Simulation summary

Cu substituting for Al at the Σ5 (210)[001] symmetric tilt grain boundary in L12 Al3Sc, 0.89 solute atoms per nm² by PBEsol + Landauer transport (remark: the same calculation in r2SCAN missed its lab check on pure metals' clean boundaries; may not be converged) → specific resistance added to the clean boundary's 0.25 fΩ m², specific resistance 1.73 fΩ m², mean electron reflection probability 50.1 %, Landauer conductance per area 0.2890 ×10¹⁵ S/m²
O at the Σ7 (321)[-111] symmetric tilt grain boundary in bcc Mo, interstitial, 2.69 solute atoms per nm² by r2SCAN + Landauer transport (remark: this method missed its lab check on pure metals' clean boundaries; may not be converged) → specific resistance added to the clean boundary's 0.15 fΩ m², specific resistance 0.916 fΩ m², mean electron reflection probability 52.2 %, Landauer conductance per area 0.5694 ×10¹⁵ S/m²
aluminum on the Co sublattice at the Σ11 (113)[1-10] symmetric tilt grain boundary in fluorite CoSi2, solute coverage of 1.07 nm⁻² by r2SCAN + Landauer transport (remark: this method missed its lab check on pure metals' clean boundaries; may not be converged) → specific resistance added to the clean boundary's 0.35 fΩ m², specific resistance 2.33 fΩ m², mean electron reflection probability 65.2 %, Landauer conductance per area 0.2792 ×10¹⁵ S/m²
chlorine-containing Σ75 asymmetric boundary (3 -4 0)/(2 -11 10) (52.2° misorientation) in NiAl (CsCl type), lowest-energy configuration from the search, coverage 3.25 nm⁻² by r2SCAN + Landauer transport (remark: this method missed its lab check on pure metals' clean boundaries; the solute changed the boundary's structure; a lower structure may exist; may not be converged) → specific resistance added to the clean boundary's 0.377 fΩ m², specific resistance 1.10 fΩ m², mean electron reflection probability (incident from the (3 -4 0) grain) 52.9 %, mean electron reflection probability (incident from the (2 -11 10) grain) 53.3 %, Landauer conductance per area 0.4832 ×10¹⁵ S/m²
S substituting for Al at the (112)[1-10] symmetric tilt grain boundary in θ-CuAl2, 1.21 solute atoms per nm² by LAK + Landauer transport (remark: the same calculation in r2SCAN missed its lab check on pure metals' clean boundaries; may include another fault beside the boundary; a lower structure may exist; may not be converged) → specific resistance added to the clean boundary's 0.179 fΩ m², specific resistance 0.791 fΩ m², mean electron reflection probability 43.5 %, Landauer conductance per area 0.5503 ×10¹⁵ S/m²
B segregated to the Σ3 (111)[1-10] symmetric tilt GB in body-centred cubic W, interstitial solute, areal density 1.44 nm⁻² by PBEsol + Landauer transport (remark: the same calculation in r2SCAN missed its lab check on pure metals' clean boundaries; may not be converged) → specific resistance added to the clean boundary's -0.090 fΩ m², specific resistance 1.32 fΩ m², mean electron reflection probability 55.1 %, Landauer conductance per area 0.4169 ×10¹⁵ S/m²
interstitial O at the (8 -9 1 12)/(3 2 -5 -18) asymmetric grain boundary (64°) of hcp Ru, position 151 in the MLIP stability order of 159 sites (most stable = 1), coverage of 0.8 solute atoms per nm² by r2SCAN + Landauer transport (remark: this method missed its lab check on pure metals' clean boundaries) → specific resistance added to the clean boundary's 0.064 fΩ m², specific resistance 0.756 fΩ m², mean electron reflection probability (incident from the (8 -9 1 12) grain) 55.7 %, mean electron reflection probability (incident from the (3 2 -5 -18) grain) 57.5 %, Landauer conductance per area 0.7489 ×10¹⁵ S/m²
Ru at the Σ5 (210)[001] symmetric tilt grain boundary in fcc Ir, substituting for Ir, 6.05 solute atoms per nm² by PBEsol + SOC + Landauer transport (remark: the same calculation in r2SCAN missed its lab check on pure metals' clean boundaries; the solute hardly binds there; the solute's site lies off the boundary plane; may not be converged) → specific resistance added to the clean boundary's 0.118 fΩ m², specific resistance 0.614 fΩ m², mean electron reflection probability 54.6 %, Landauer conductance per area 0.8888 ×10¹⁵ S/m²
S replacing Si at a (101) twin boundary in NiSi (MnP-type), solute coverage of 1.98 nm⁻² by r2SCAN + Landauer transport (remark: this method missed its lab check on pure metals' clean boundaries; a lower structure may exist; may not be converged) → specific resistance added to the clean boundary's -0.16 fΩ m², specific resistance 1.52 fΩ m², mean electron reflection probability 48.7 %, Landauer conductance per area 0.3206 ×10¹⁵ S/m²
Σ9 (221)[1-10] symmetric tilt grain boundary in CsCl-type RuAl doped with interstitial nitrogen, solute coverage of 3.75 nm⁻² by PBEsol + Landauer transport (remark: the same calculation in r2SCAN missed its lab check on pure metals' clean boundaries; may not be converged) → specific resistance added to the clean boundary's 0.481 fΩ m², specific resistance 1.30 fΩ m², mean electron reflection probability 64.2 %, Landauer conductance per area 0.4938 ×10¹⁵ S/m²
Cl at the Σ5 (310)[001] symmetric tilt grain boundary in fcc Cu, substituting for Cu, 2.47 solute atoms per nm² by PBEsol + Landauer transport (remark: the same calculation in r2SCAN missed its lab check on pure metals' clean boundaries) → specific resistance added to the clean boundary's 0.365 fΩ m², specific resistance 0.516 fΩ m², mean electron reflection probability 37.2 %, Landauer conductance per area 0.7202 ×10¹⁵ S/m²
Al at the Σ5 (001) twist grain boundary in fcc Rh, substituting for Rh, 2.77 solute atoms per nm² by PBEsol + Landauer transport (remark: the same calculation in r2SCAN missed its lab check on pure metals' clean boundaries; may not be converged) → specific resistance added to the clean boundary's 0.103 fΩ m², specific resistance 0.525 fΩ m², mean electron reflection probability 55.3 %, Landauer conductance per area 1.055 ×10¹⁵ S/m²
Ti substituting for Si at the (113) twin boundary in C54 TiSi2, 1.4 solute atoms per nm², with a the shortest axis and c the longest by r2SCAN + Landauer transport (remark: this method missed its lab check on pure metals' clean boundaries; may not be converged) → specific resistance added to the clean boundary's 0.090 fΩ m², specific resistance 1.76 fΩ m², mean electron reflection probability 51.4 %, Landauer conductance per area 0.2921 ×10¹⁵ S/m²